Q: What does DD-r²SCANH give for Mg3HgSe4 [P-43m, no. 215]?
A: The calculated band gap E_g is 2.86 eV.

Task: estimate the hybrid DFT (HSE06) result for Ta2Si [I4/mcm, no. 140] (+1.2% biaxial strain parallel to (110)).
Answer: calculated band gap E_g 0.00 eV
As measured, unstrained Ta2Si (I4/mcm) has a band gap of 0 eV (metallic, no gap).

Task: estimate the DFT-PBEsol result for CuAuSn [I4/mmm].
Answer: calculated band gap E_g 0.00 eV

Task: estimate the hybrid DFT (HSE06) result for InWTi2 [P4/mmm, no. 123] (uniaxial strain ε = +2% along [110]).
Answer: calculated band gap E_g 0.00 eV

Task: estimate the r²SCAN+rVV10 result for Au3V [P4/mmm, no. 123] (using the NbAu3 cell parameters).
Answer: calculated band gap E_g 0.00 eV

Q: What does DFT (LDA) give for HfZnN2 [R-3m, no. 166]?
A: The calculated band gap E_g is 1.46 eV.

Task: estimate the GAM result for AlMnCo2 [P4/mmm, no. 123].
Answer: calculated band gap E_g 0.00 eV

Q: What does WC give for Li2MgCdBiSb [Pmm2]?
A: The calculated band gap E_g is 0.22 eV.